Relaxed structures from a DFT study of these cases:
- Sn on Ga's site with added H near the interface of amorphous Al2O3 on amorphous InGaZnO4
- Sn on Ga's site near the interface of amorphous Al2O3 on amorphous InGaZnO4

They can include metastable forms and reference structures, such as a clean host or a free molecule. Learned potentials proposed many of the starting structures, and made any amorphous part.

A periodic cell (Al52Ga19HIn20O158SnZn20), relaxed in r2SCAN:
271
Lattice="11 0 0 0 11 0 0 0 25.6374" pbc="T T T"
O 7.605 9.428 0.139
Ga 8.274 3.787 0.152
O 0.321 9.903 0.194
In 2.571 3.961 0.432
Zn 6.882 0.112 0.639
Zn 3.562 0.379 0.629
O 5.717 7.189 0.633
In 9.428 9.069 1.017
O 5.885 3.289 1.062
O 8.993 5.207 1.089
Ga 5.702 5.331 1.058
In 10.945 6.114 1.143
In 3.573 7.497 1.075
O 1.382 7.672 1.09
O 3.846 5.367 1.248
H 8.867 1.719 1.464
O 9.088 2.657 1.595
O 3.299 9.728 1.601
O 0.376 0.952 1.73
Zn 0.082 2.865 1.724
O 3.351 2.097 1.76
Zn 1.424 9.546 1.849
O 1.015 4.464 2.104
O 5.704 0.083 2.261
O 8.771 10.683 2.317
Sn 5.448 2.038 2.465
O 9.606 7.495 2.489
O 6.377 5.502 2.85
Zn 8.413 5.781 2.95
Ga 10.359 0.234 3.109
O 4.279 7.618 3.099
Ga 2.707 1.949 3.542
O 0.345 9.658 3.476
In 4.185 9.778 3.541
O 7.117 1.947 3.561
Zn 8.763 2.833 3.679
O 1.02 6.667 3.656
Ga 1.301 4.834 3.965
Ga 10.671 7.896 3.967
O 4.457 2.659 4.076
Zn 4.996 4.721 4.087
In 7.357 10.868 4.12
O 2.8 0.273 4.182
O 1.363 2.934 4.206
O 9.36 4.525 4.214
Zn 2.848 7.039 4.292
In 6.046 7.306 4.322
O 9.996 1.414 4.456
O 5.98 9.37 4.492
O 3.157 5.099 4.59
O 7.95 6.854 4.998
O 2.919 8.76 5.138
Zn 1.509 10.062 5.092
O 8.757 10.027 5.441
O 6.232 4.147 5.508
Ga 5.602 2.419 5.668
Zn 0.092 2.98 5.725
O 10.659 8.113 5.76
O 6.557 0.907 5.894
O 0.832 4.919 5.895
In 8.328 4.952 5.996
O 5.014 6.76 6.12
In 9.731 0.54 6.478
In 2.752 4.166 6.547
In 8.659 8.22 6.607
O 4.043 2.371 6.694
Zn 0.286 6.548 6.784
O 0.809 10.758 6.765
O 9.62 2.66 6.964
In 3.874 8.278 6.959
Zn 2.646 0.935 7.159
O 1.44 2.579 7.207
O 4.107 10.401 7.316
Zn 5.68 5.442 7.439
O 9.41 6.291 7.41
O 1.728 7.69 7.64
In 6.319 10.813 7.646
O 7.397 4.456 7.817
O 6.998 8.798 7.779
Ga 0.797 9.307 7.95
O 8.395 0.411 8.123
O 4.032 4.553 8.138
In 8.051 2.556 8.507
O 6.041 1.871 8.625
Ga 4.376 2.712 8.634
O 10.089 9.043 8.646
In 0.227 3.066 8.874
Zn 8.514 5.529 9.053
O 4.18 8.326 9.067
O 3.281 1.17 9.156
Ga 3.85 10.224 9.234
O 5.951 6.138 9.317
O 1.932 9.769 9.394
O 10.913 1.122 9.572
O 9.398 3.802 9.647
Zn 2.256 7.614 9.607
In 6.311 8.179 9.682
O 5.671 10.396 9.816
O 1.74 3.895 10.016
In 9.322 10.895 9.967
Zn 1.605 0.515 10.174
Ga 9.991 7.899 10.172
Ga 4.693 5.282 10.335
O 8.323 7.074 10.258
O 4.562 3.405 10.439
O 0.501 6.928 10.402
Zn 6.097 1.25 10.556
O 8.041 1.486 10.58
O 3.206 6.404 10.78
Ga 2.893 2.994 11.23
O 9.786 9.377 11.33
In 1.26 5.35 11.603
O 2.175 1.399 11.746
In 9.161 2.828 11.706
O 3.388 9.358 11.836
O 5.441 5.925 12.028
Zn 7.523 6.266 11.97
Ga 4.236 7.507 11.984
O 5.902 8.489 11.977
O 5.217 1.218 12.249
O 10.943 3.702 12.16
O 8.133 4.525 12.41
Zn 5.008 10.324 12.396
O 2.843 4.23 12.562
O 10.128 1.119 12.808
Ga 0.949 1.284 13.094
Ga 9.808 8.921 13.12
O 8.316 7.73 13.232
Ga 2.29 9.116 13.323
Zn 4.368 4.898 13.433
O 0.562 8.257 13.431
O 3.262 7.348 13.513
Ga 5.936 2.036 13.689
O 0.626 5.578 13.683
O 7.792 2.188 13.796
Ga 6.708 8.436 13.768
Al 0.002 3.979 13.908
O 1.521 10.751 13.924
O 5.879 3.839 14.026
Al 7.759 4.058 14.067
O 6.273 10.193 14.064
O 0.996 2.601 14.353
O 9.503 9.919 14.612
Al 0.672 6.97 14.666
In 9.308 1.046 14.8
O 9.479 3.851 14.842
O 7.475 5.574 15.045
O 3.134 9.242 15.101
O 5.749 7.612 15.221
O 4.144 5.702 15.347
Al 3.668 7.517 15.321
O 5.326 1.447 15.378
O 10.231 7.228 15.627
Al 1.962 10.44 15.652
Al 6.196 10.929 15.663
O 3.08 3.406 15.841
Al 5.84 5.69 15.83
O 1.999 6.779 15.767
Al 8.665 6.481 16.04
Al 1.41 2.535 16.106
Al 2.501 5.061 16.109
Al 9.847 8.966 16.086
O 7.836 0.289 16.229
O 2.252 1.006 16.303
Al 4.605 2.757 16.409
O 0.713 4.268 16.376
O 8.2 8.23 16.362
O 0.491 9.66 16.375
O 10.542 1.87 16.45
Al 9.849 3.576 16.669
O 5.75 4.098 16.779
O 5.547 9.758 16.794
Al 6.522 8.218 16.924
O 8.078 2.795 17.212
O 8.928 5.137 17.195
O 3.987 7.682 17.29
O 6.645 6.393 17.37
Al 7.291 4.306 17.61
O 2.743 10.172 17.702
Al 7.907 1.147 17.77
Al 4.209 9.325 17.843
O 4.3 1.925 17.923
O 2.616 5.225 17.879
Al 2.643 1.05 18.145
O 1.547 2.542 18.101
Al 1.002 9.58 18.082
Al 2.765 6.895 18.33
O 10.291 3.486 18.514
Al 1.134 4.327 18.47
O 10.186 9.081 18.529
O 6.492 0.532 18.647
O 1.393 7.951 18.567
Al 10.892 1.787 18.67
O 6.762 8.508 18.709
O 0.861 0.188 18.847
O 9.328 0.806 18.754
O 0.107 5.757 18.812
Al 7.214 6.791 19.13
Al 9.468 5.04 19.188
Al 10.7 7.427 19.247
O 7.469 4.729 19.318
O 8.945 6.828 19.339
Al 5.116 1.5 19.459
O 4.574 9.352 19.63
Al 9.494 10.289 19.638
Al 6.399 9.974 19.778
O 3.356 0.871 19.891
O 3.476 6.774 19.951
O 1.84 4.279 20.283
O 5.964 6.397 20.338
O 5.987 2.801 20.419
O 0.43 1.893 20.473
O 8.008 10.175 20.501
Al 0.971 0.186 20.725
Al 6.163 4.622 20.731
Al 4.865 7.77 20.738
O 2.063 9.749 20.834
O 5.595 0.351 20.889
O 9.803 4.698 20.915
Al 3.754 10.444 20.946
Al 2.947 5.469 21.002
O 0.124 7.453 20.976
O 10.446 10.347 21.082
Al 1.303 3.03 21.41
O 6.219 8.783 21.473
O 4.379 4.569 21.588
Al 1.676 8.157 21.741
Al 6.614 1.671 21.76
Al 0.087 5.765 21.787
O 3.631 8.295 21.99
O 1.859 6.281 22.139
Al 7.619 9.615 22.124
O 8.273 2.336 22.197
O 7.201 4.842 22.24
Al 8.887 4.188 22.341
O 2.69 2.448 22.436
O 1.011 0.424 22.552
O 0.471 3.975 22.618
O 3.879 10.945 22.754
Al 4.136 3.358 22.852
Al 10.624 10.207 22.865
O 7.051 0.124 23.017
O 9.077 9.066 22.981
O 5.618 2.393 23.079
O 9.799 5.92 23.06
Al 2.479 0.871 23.285
O 0.771 8.815 23.251
Al 6.58 5.767 23.616
O 5.037 6.47 23.556
Al 4.148 7.934 23.612
Al 9.297 7.444 23.73
Al 5.38 10.841 23.696
Al 8.675 1.655 23.801
O 9.329 3.519 24.146
O 7.592 7.142 24.138
O 10.001 0.521 24.181
O 5.372 9.142 24.232
Al 0.109 3.927 24.303
O 4.043 3.445 24.629
O 2.846 8.057 24.755
Al 5.729 2.666 24.93
O 2.176 0.603 24.965
O 6.689 4.609 24.987
Al 1.056 8.36 24.984
Al 6.564 8.187 25.142
O 5.224 0.817 25.203
O 7.534 1.975 25.16
O 0.993 5.163 25.159
O 10.267 7.641 25.206
O 0.583 2.589 25.371
Al 0.454 0.734 25.483

A periodic cell (Al52Ga19HIn20O158SnZn20, charge +1, net moment 1 μB), relaxed in r2SCAN:
271
Lattice="11 0 0 0 11 0 0 0 25.6374" pbc="T T T"
O 7.708 9.35 0.098
Ga 8.284 3.749 0.231
O 0.29 9.899 0.244
In 2.581 3.913 0.519
Zn 3.555 0.49 0.609
O 5.723 7.173 0.67
O 9.014 5.263 1.018
O 5.861 3.209 1.123
Ga 5.697 5.286 1.082
In 10.997 6.1 1.144
In 3.599 7.491 1.095
O 1.418 7.702 1.128
In 9.439 9.01 1.142
O 3.846 5.363 1.317
O 8.963 2.622 1.601
O 3.44 9.815 1.626
O 7.256 0.657 1.704
O 0.364 0.946 1.744
H 7.992 1.348 1.688
O 3.127 2.136 1.662
Zn 10.893 2.853 1.663
Zn 1.538 9.608 1.801
O 0.912 4.399 2.167
Sn 5.663 1.733 2.412
O 9.733 7.379 2.529
O 6.419 5.539 2.865
Zn 8.469 5.715 2.874
O 9.054 10.176 2.861
O 4.319 7.657 3.13
Ga 10.519 0.201 3.195
Ga 2.82 1.949 3.477
O 0.597 9.625 3.513
Zn 8.764 2.788 3.562
In 4.21 9.784 3.623
O 1.156 6.638 3.712
O 7.049 1.947 3.913
O 4.56 2.642 3.921
Zn 5.039 4.643 4.01
Ga 1.322 4.784 3.977
Ga 10.824 7.892 3.95
O 2.883 0.3 4.245
O 9.261 4.495 4.221
O 6.185 9.493 4.15
O 1.554 2.9 4.331
In 6.131 7.373 4.25
O 9.998 1.43 4.437
Zn 2.963 7.001 4.38
In 7.714 10.9 4.45
O 3.211 5.06 4.572
O 7.966 6.951 5.071
Zn 1.617 10.032 5.128
O 3.058 8.749 5.219
Ga 5.748 2.322 5.523
O 6.191 4.148 5.55
Zn 0.058 2.701 5.658
O 10.749 8.049 5.748
O 0.795 4.774 5.874
In 8.26 5.008 5.949
O 8.935 10.124 5.936
O 6.652 0.837 6.104
O 5.111 6.771 6.058
In 2.749 3.926 6.358
O 4.135 2.231 6.571
Zn 0.337 6.433 6.701
In 8.775 8.187 6.726
O 1 10.628 6.844
In 4.01 8.199 7.032
Zn 2.789 0.803 7.1
O 9.72 2.461 7.148
O 1.471 2.412 7.167
In 9.962 0.339 7.251
Zn 5.64 5.308 7.35
O 9.459 6.22 7.382
O 4.218 10.294 7.412
O 1.86 7.508 7.616
O 7.453 4.415 7.793
O 7.002 8.734 7.821
In 6.391 10.78 7.846
Ga 0.933 9.097 7.905
O 3.965 4.448 7.985
Ga 4.352 2.664 8.524
O 10.19 8.892 8.487
O 8.35 0.333 8.609
In 8.035 2.546 8.568
O 6.026 1.877 8.666
In 0.241 3.036 8.777
Zn 8.55 5.518 9.02
O 3.297 1.113 9.108
O 4.232 8.238 9.147
O 10.863 0.974 9.333
O 5.921 6.035 9.253
Ga 3.872 10.132 9.329
O 1.967 9.652 9.395
O 9.465 3.834 9.649
Zn 2.259 7.489 9.608
In 6.341 8.073 9.688
Zn 1.59 0.472 9.986
O 1.651 3.893 10.007
O 5.649 10.395 9.973
Ga 9.991 7.949 10.113
O 8.328 7.072 10.221
Ga 4.698 5.234 10.344
O 4.498 3.368 10.375
O 0.467 6.924 10.405
In 9.3 0.232 10.572
Zn 5.96 1.425 10.591
O 7.891 1.803 10.729
O 3.187 6.321 10.801
Ga 2.834 2.984 11.178
O 9.743 9.359 11.326
O 2.073 1.378 11.582
In 1.204 5.33 11.629
In 9.152 3.102 11.714
O 3.445 9.329 11.776
O 5.42 5.881 12.014
Zn 7.495 6.383 11.998
Ga 4.24 7.47 11.969
O 5.953 8.402 11.988
O 5.148 1.221 12.291
O 10.981 3.662 12.305
Zn 5.104 10.298 12.269
O 10.063 1.019 12.49
O 8.115 4.68 12.484
O 2.8 4.159 12.571
Ga 0.874 1.254 12.939
Ga 9.822 8.928 13.138
O 8.329 7.767 13.278
Ga 2.318 9.124 13.261
Zn 4.338 4.844 13.426
O 0.568 8.286 13.408
O 3.252 7.364 13.489
Ga 5.949 2.018 13.693
O 0.569 5.63 13.652
O 7.813 2.208 13.773
Ga 6.712 8.454 13.816
O 1.52 10.759 13.809
O 5.873 3.823 14.02
O 6.295 10.216 14.047
Al 0.055 4.009 14.107
Al 7.723 4.095 14.098
O 0.779 2.38 14.349
O 9.527 9.992 14.604
Al 0.652 7.011 14.653
In 9.315 1.103 14.79
O 9.411 3.839 14.867
O 7.439 5.612 15.064
O 3.117 9.269 15.061
O 5.718 7.632 15.23
O 4.118 5.712 15.313
Al 3.642 7.54 15.303
O 5.335 1.461 15.383
Al 1.931 10.476 15.549
O 10.217 7.288 15.626
O 1.982 6.8 15.742
Al 6.198 10.942 15.66
O 3.058 3.398 15.762
Al 5.803 5.736 15.842
O 0.681 4.266 16.002
Al 2.462 5.06 16.042
Al 8.652 6.527 16.026
Al 1.388 2.518 16.06
Al 9.832 9.028 16.119
O 7.834 0.334 16.225
O 2.236 1.004 16.274
O 8.169 8.276 16.329
O 0.498 9.707 16.329
Al 4.591 2.784 16.38
O 10.497 1.891 16.516
Al 9.769 3.588 16.677
O 5.717 4.138 16.773
O 5.536 9.773 16.785
Al 6.509 8.243 16.939
O 8.043 2.849 17.244
O 8.915 5.185 17.191
O 3.955 7.697 17.27
O 6.622 6.42 17.386
Al 7.252 4.374 17.62
O 2.75 10.211 17.722
Al 7.877 1.186 17.773
O 2.523 5.224 17.816
Al 4.194 9.339 17.836
O 4.282 1.97 17.9
O 1.532 2.605 18.024
Al 1.013 9.632 18.034
Al 2.636 1.081 18.115
Al 2.714 6.9 18.287
O 10.155 9.132 18.449
O 10.318 3.551 18.478
O 1.367 7.994 18.521
O 6.464 0.56 18.64
Al 10.864 1.812 18.603
Al 1.151 4.333 18.606
O 6.747 8.539 18.715
O 0.848 0.233 18.806
O 9.296 0.846 18.76
O 0.121 5.791 18.821
Al 7.203 6.824 19.15
Al 9.462 5.096 19.17
Al 10.699 7.478 19.219
O 7.468 4.788 19.328
O 8.945 6.882 19.314
Al 5.102 1.554 19.445
O 4.552 9.382 19.627
Al 9.46 10.313 19.615
Al 6.374 10.007 19.787
O 3.334 0.938 19.868
O 3.442 6.78 19.908
O 1.869 4.282 20.306
O 5.936 6.425 20.343
O 0.431 1.942 20.421
O 5.977 2.846 20.406
O 7.986 10.198 20.508
Al 0.945 0.224 20.689
Al 4.828 7.798 20.721
Al 6.143 4.656 20.753
O 2.059 9.793 20.826
O 5.567 0.398 20.885
O 9.809 4.755 20.893
O 0.127 7.515 20.948
Al 3.733 10.515 20.903
Al 2.943 5.513 21.021
O 10.437 10.355 21.042
Al 1.29 3.035 21.43
O 6.181 8.807 21.461
O 4.361 4.605 21.609
Al 1.668 8.203 21.742
Al 6.596 1.719 21.773
Al 0.072 5.833 21.77
O 3.604 8.248 22
O 8.285 2.375 22.146
O 1.827 6.313 22.133
Al 7.588 9.614 22.126
Al 8.896 4.293 22.335
O 7.188 4.873 22.261
O 0.954 0.486 22.515
O 2.67 2.465 22.462
O 0.467 4.014 22.612
O 3.808 10.934 22.719
Al 10.596 10.229 22.838
Al 4.107 3.396 22.88
O 6.959 0.071 23.043
O 9.786 5.984 23.03
O 9.062 9.081 22.974
O 5.592 2.449 23.063
Al 2.427 0.875 23.276
O 0.769 8.866 23.259
O 5.006 6.431 23.621
Al 4.124 7.896 23.628
Al 8.829 1.852 23.74
Al 6.559 5.748 23.668
Al 5.281 10.79 23.661
Al 9.276 7.474 23.768
O 9.366 3.608 24.123
O 7.575 7.126 24.143
O 9.974 0.547 24.171
Al 0.152 3.947 24.308
O 5.351 9.11 24.251
O 4.032 3.465 24.657
O 2.834 8.067 24.779
O 2.135 0.555 24.949
O 7.537 2.079 24.943
Al 5.72 2.695 24.931
Al 1.044 8.385 24.998
O 5.214 0.813 25.148
O 6.669 4.607 25.062
O 1.06 5.139 25.199
O 10.292 7.637 25.225
Al 6.562 8.167 25.166
O 0.532 2.571 25.357
Zn 7.214 0.172 25.491
Al 0.424 0.731 25.51

A periodic cell (Al52Ga19HIn20O158SnZn20, charge +2), relaxed in r2SCAN:
271
Lattice="11 0 0 0 11 0 0 0 25.6374" pbc="T T T"
O 7.678 9.474 0.147
Ga 8.335 3.764 0.238
O 0.322 9.933 0.249
Zn 7.151 0.288 0.262
In 2.581 4.008 0.406
Zn 3.639 0.288 0.544
O 5.765 7.257 0.719
Ga 5.75 5.362 1.048
O 5.929 3.246 1.072
O 9.037 5.294 1.053
In 10.996 6.13 1.125
In 3.614 7.515 1.106
O 1.422 7.7 1.123
In 9.455 9.055 1.085
O 3.892 5.375 1.271
O 9.068 2.618 1.526
Zn 10.952 2.9 1.631
O 3.381 9.739 1.704
O 5.897 0.079 1.847
O 0.505 0.996 1.753
O 3.479 1.912 1.783
Zn 1.482 9.594 1.84
O 1.047 4.412 2.083
Sn 5.505 1.972 2.44
O 9.682 7.454 2.519
H 6.252 10.453 2.529
O 8.878 10.473 2.578
O 6.414 5.529 2.867
Zn 8.472 5.741 2.893
Ga 10.444 0.289 3.076
O 4.321 7.6 3.178
Zn 8.726 2.787 3.425
Ga 2.756 1.848 3.517
O 0.431 9.658 3.49
O 7.043 1.854 3.698
O 1.109 6.601 3.675
In 4.13 9.694 3.701
Ga 1.325 4.74 3.939
Ga 10.784 7.862 3.946
O 4.504 2.597 4.048
O 6.206 9.553 4.025
Zn 5.041 4.711 4.086
O 1.437 2.835 4.217
O 9.246 4.455 4.194
In 6.168 7.399 4.236
O 2.852 0.233 4.333
O 9.883 1.403 4.412
Zn 2.92 6.945 4.38
In 7.787 10.973 4.487
O 3.185 5.008 4.578
O 7.995 6.936 5.043
Zn 1.483 9.952 5.119
O 2.96 8.683 5.234
O 6.22 4.104 5.526
Ga 5.676 2.327 5.611
Zn 10.999 2.683 5.63
O 10.773 8.041 5.74
O 0.784 4.748 5.831
In 8.282 4.971 5.941
O 8.953 10.098 5.931
O 5.119 6.755 6.026
O 6.667 0.877 6.075
In 2.712 3.938 6.415
O 4.088 2.224 6.622
Zn 0.348 6.411 6.694
In 8.787 8.164 6.742
O 0.993 10.603 6.852
In 3.992 8.162 7.033
Zn 2.76 0.77 7.091
O 1.433 2.398 7.133
O 9.699 2.439 7.139
In 9.97 0.315 7.284
Zn 5.656 5.33 7.383
O 9.472 6.193 7.36
O 4.226 10.268 7.37
O 1.855 7.475 7.622
O 7.45 4.421 7.784
O 6.997 8.716 7.788
In 6.392 10.77 7.821
Ga 0.936 9.071 7.919
O 3.978 4.455 7.979
O 10.186 8.875 8.479
O 8.339 0.318 8.602
O 6.02 1.869 8.646
In 8.028 2.543 8.572
Ga 4.339 2.658 8.557
In 0.234 3.017 8.784
Zn 8.559 5.512 9.023
O 3.292 1.081 9.092
O 4.233 8.228 9.132
O 10.867 0.953 9.325
O 5.925 6.041 9.265
Ga 3.88 10.122 9.308
O 1.973 9.635 9.392
O 9.461 3.825 9.643
Zn 2.266 7.483 9.623
In 6.347 8.088 9.689
O 5.669 10.377 9.921
Zn 1.594 0.449 10.001
O 1.659 3.887 9.986
Ga 9.994 7.946 10.124
O 8.33 7.075 10.205
O 4.494 3.37 10.374
Ga 4.711 5.236 10.37
O 0.469 6.918 10.393
In 9.3 0.229 10.579
Zn 5.978 1.37 10.578
O 7.894 1.801 10.714
O 3.198 6.323 10.809
Ga 2.829 2.992 11.185
O 9.757 9.361 11.323
O 2.077 1.381 11.575
In 1.205 5.333 11.628
In 9.15 3.093 11.729
O 3.453 9.339 11.769
O 5.432 5.888 12.024
Zn 7.506 6.394 12.003
Ga 4.255 7.477 11.975
O 5.961 8.415 11.984
O 5.163 1.219 12.279
O 10.988 3.666 12.296
Zn 5.08 10.302 12.337
O 10.072 1.026 12.47
O 8.129 4.691 12.476
O 2.805 4.17 12.568
Ga 0.88 1.258 12.936
Ga 9.836 8.941 13.144
O 8.341 7.782 13.268
Ga 2.322 9.127 13.258
Zn 4.34 4.849 13.442
O 0.578 8.291 13.399
O 3.259 7.373 13.487
O 0.568 5.64 13.644
Ga 5.967 2.028 13.678
O 7.834 2.218 13.747
Ga 6.729 8.465 13.819
O 1.532 10.766 13.8
O 5.888 3.83 14.009
O 6.302 10.226 14.048
Al 0.063 4.018 14.103
Al 7.735 4.111 14.095
O 0.78 2.384 14.343
Al 0.661 7.019 14.65
O 9.545 10.012 14.604
In 9.33 1.123 14.798
O 9.419 3.843 14.863
O 3.137 9.285 15.049
O 7.454 5.629 15.058
O 5.732 7.646 15.227
O 4.133 5.727 15.311
Al 3.655 7.555 15.302
O 5.351 1.477 15.369
Al 1.952 10.491 15.541
O 10.23 7.305 15.623
O 3.072 3.414 15.75
O 1.994 6.813 15.735
Al 6.212 10.961 15.662
Al 5.819 5.755 15.841
O 0.694 4.279 15.988
Al 2.474 5.074 16.04
Al 8.665 6.546 16.026
Al 1.402 2.531 16.053
Al 9.851 9.045 16.125
O 7.85 0.356 16.218
O 2.256 1.019 16.264
O 8.182 8.297 16.32
O 0.523 9.717 16.319
Al 4.608 2.802 16.368
O 10.515 1.907 16.517
Al 9.788 3.607 16.676
O 5.736 4.155 16.765
O 5.552 9.789 16.784
Al 6.525 8.26 16.934
O 8.064 2.871 17.241
O 8.937 5.204 17.188
O 3.969 7.712 17.264
O 6.644 6.437 17.381
Al 7.269 4.394 17.616
O 2.773 10.229 17.717
Al 7.901 1.208 17.767
O 2.536 5.238 17.813
Al 4.213 9.353 17.835
O 4.301 1.99 17.89
O 1.552 2.62 18.017
Al 1.038 9.646 18.023
Al 2.657 1.099 18.105
Al 2.732 6.914 18.286
O 10.176 9.148 18.432
O 10.341 3.571 18.478
O 1.387 8.011 18.525
O 6.485 0.586 18.626
Al 10.887 1.83 18.598
Al 1.174 4.345 18.614
O 6.76 8.555 18.709
O 0.866 0.243 18.801
O 9.318 0.87 18.755
O 0.149 5.806 18.845
Al 7.226 6.845 19.145
Al 9.482 5.116 19.168
Al 10.719 7.497 19.22
O 7.484 4.813 19.325
O 8.968 6.903 19.304
Al 5.124 1.583 19.433
O 4.576 9.401 19.626
Al 9.5 10.336 19.602
Al 6.399 10.034 19.767
O 3.348 0.964 19.863
O 3.466 6.799 19.904
O 1.904 4.285 20.308
O 0.459 1.954 20.415
O 6.002 2.873 20.406
O 5.969 6.457 20.354
O 8.018 10.202 20.476
Al 0.986 0.238 20.679
Al 4.854 7.824 20.721
Al 6.176 4.688 20.756
O 2.098 9.805 20.83
O 5.591 0.426 20.861
O 9.806 4.779 20.896
Al 3.768 10.547 20.892
Al 2.962 5.533 21.015
O 0.134 7.541 20.956
O 10.469 10.382 21.04
Al 1.316 3.041 21.428
O 6.202 8.845 21.477
O 4.393 4.651 21.617
Al 1.695 8.212 21.736
Al 6.633 1.734 21.755
Al 0.074 5.849 21.762
O 3.627 8.234 22.011
O 1.832 6.315 22.125
Al 7.632 9.651 22.102
O 8.31 2.403 22.179
Al 8.915 4.267 22.337
O 7.219 4.904 22.273
O 1.009 0.501 22.511
O 2.705 2.491 22.467
O 0.448 4 22.595
O 3.872 10.956 22.707
Al 10.643 10.256 22.832
Al 4.145 3.423 22.858
O 7.034 0.147 22.976
O 9.096 9.115 22.971
O 5.641 2.493 23.053
O 9.808 5.982 23.055
Al 2.487 0.887 23.268
O 0.801 8.881 23.261
Al 4.164 7.94 23.638
Al 5.374 10.838 23.63
Al 6.613 5.8 23.676
O 5.054 6.476 23.698
Al 9.31 7.501 23.748
Al 8.792 1.784 23.773
O 10.046 0.578 24.185
O 9.373 3.568 24.171
O 7.613 7.193 24.177
Al 0.15 3.962 24.288
O 5.383 9.167 24.252
O 4.064 3.493 24.646
O 2.873 8.115 24.799
O 2.197 0.553 24.945
Al 5.737 2.687 24.902
O 7.54 2.008 25.043
Al 1.075 8.411 24.994
O 5.218 0.859 25.1
O 6.739 4.655 25.07
O 1.03 5.209 25.14
O 10.303 7.682 25.221
Al 6.586 8.243 25.179
O 0.687 2.625 25.347
Al 0.495 0.762 25.495
